compound, symmetry, system, functional, remark, result
tungstia, "Pm-3m, No. 221", "Te substituting for W, on 1 of 8 sublattice sites", DFT-r2SCAN, -, a-axis length 3.800 Å; average distance from the dopant site to its 6 nearest neighbors 1.896 Å; change in cell volume per atom -0.578 %
Rb2PdSSe, "Cm, No. 8", -, DFT-r2SCAN, -, a-axis length 13.48 Å; lattice constant b 10.01 Å; lattice constant c 8.398 Å; mass per unit volume 4.593 g cm⁻³; average nearest-neighbor distance 2.821 Å; β (conventional cell) 97.58 degrees
Sb2S2Se, C2/m, "Cl substituting for S (3-fold site), 1 in 12", r2SCAN+D3(BJ), -, a-axis length 14.53 Å; lattice constant b 3.885 Å; lattice constant c 9.602 Å; average distance from the dopant site to its 3 nearest neighbors 2.895 Å; change in cell volume per atom 1.352 %
In3Ga2AlN6, "R3, No. 146", "O substituting for N (site 1 of 4), x_O = 8.33%", DFT-r2SCAN, -, a-axis length 5.784 Å; lattice constant c 16.60 Å; average distance from the dopant site to its 4 nearest neighbors 2.116 Å; change in cell volume per atom 0.723 %
Gd6MoO12, R-3, "N substituting for O (next to 4 Gd), 4.17% N", DFT-PBEsol, doubtful, a-axis length 9.803 Å; lattice constant c 9.415 Å; average distance from the dopant site to its 4 nearest neighbors 2.273 Å; change in cell volume per atom -0.020 %
Ir2CuZn5, "I4/mmm, No. 139", "Rh substituting for Ir, on 1 of 8 sublattice sites", DFT-r2SCAN, -, a-axis length 5.348 Å; lattice constant c 7.427 Å; average distance from the dopant site to its 12 nearest neighbors 2.659 Å; change in cell volume per atom -0.121 %
MnFeIrAl, "R3m, No. 160", "Zn substituting for Fe, on 1 of 8 sublattice sites", DFT-PBEsol, doubtful, a-axis length 4.131 Å; lattice constant c 10.14 Å; average distance from the dopant site to its 8 nearest neighbors 2.569 Å; change in cell volume per atom 1.178 %
Fe6Ga2N, "P4/mmm, No. 123", "S substituting for N, on 1 of 4 sublattice sites", DFT-r2SCAN, -, a-axis length 3.862 Å; lattice constant c 7.307 Å; average distance from the dopant site to its 6 nearest neighbors 2.111 Å; change in cell volume per atom 3.743 %
Zr3O, "R-3c, No. 167", "Se substituting for O, on 1 of 8 sublattice sites", DFT-r2SCAN, -, a-axis length 5.705 Å; lattice constant c 15.88 Å; average distance from the dopant site to its 6 nearest neighbors 2.537 Å; change in cell volume per atom 3.613 %
double perovskite strontium aluminum tantalate, "Fm-3m, No. 225", "Se substituting for Ta, on 1 of 4 sublattice sites", DFT-r2SCAN, -, a-axis length 7.763 Å; average distance from the dopant site to its 6 nearest neighbors 1.927 Å; change in cell volume per atom -0.930 %
LiTbCu2P2, "C2/m, No. 12", "Mg substituting for Li, on 1 of 4 sublattice sites", DFT-PBEsol, -, a-axis length 6.825 Å; lattice constant b 3.941 Å; lattice constant c 6.633 Å; average distance from the dopant site to its 12 nearest neighbors 2.699 Å; change in cell volume per atom 2.960 %
L12 PtNi3, Pm-3m, "Nb substituting for Pt, 1 in 8", DFT-r2SCAN, -, a-axis length 3.625 Å; average distance from the dopant site to its 12 nearest neighbors 2.555 Å; change in cell volume per atom 0.173 %
tetrataenite (NiFe), -, "Sn substituting for Ni, x_Sn = 6.25%", DFT-PBEsol, -, a-axis length 2.482 Å; lattice constant c 3.585 Å; average distance from the dopant site to its 12 nearest neighbors 2.589 Å; change in cell volume per atom 2.426 %
AgHg2GaSe4, "I-42m, No. 121", "Tl substituting for Hg, on 1 of 8 sublattice sites", DFT-r2SCAN, -, a-axis length 6.114 Å; lattice constant c 11.81 Å; average distance from the dopant site to its 4 nearest neighbors 2.824 Å; change in cell volume per atom 1.372 %
Sr2CoTeO6, "P21/c, No. 14", "Fe substituting for Co, on 1 of 4 sublattice sites", DFT-r2SCAN, -, a-axis length 5.652 Å; lattice constant b 5.620 Å; lattice constant c 9.736 Å; average distance from the dopant site to its 6 nearest neighbors 2.094 Å; change in cell volume per atom 0.308 %
InGa3Se3S, -, "Fe substituting for Ga (next to 1 In, 1 S and 2 Se) in a sheet, on 1 of 12 sublattice sites", DFT-r2SCAN, -, a-axis length 3.794 Å; lattice constant b 6.608 Å; thickness d from the bottommost to the topmost atom 5.127 Å; average distance from the dopant site to its 4 nearest neighbors 2.430 Å; change in the in-plane area per atom 0.844 %